{"formula": "grain-boundary C in fcc Cu (Σ9 asymmetric tilt, planes (111)/(-1-15), axis [1-10])", "case": "one impurity atom per 1.00 nm²", "xc": "RPBE", "remark": "the same calculation in r2SCAN missed its lab check", "ΔE_seg for the lowest-energy segregation site, bulk Cu interstitial reference (negative = attractive) [eV]": -0.48}